When CaBa₂Ge₂O₇ in P4̄2₁m, #113 is calculated with r2SCANh, the computed band gap is 5.03 eV.
When LiKB₂O₄ in Pmn2₁, #31 is calculated with HSE06, the computed band gap is 6.34 eV.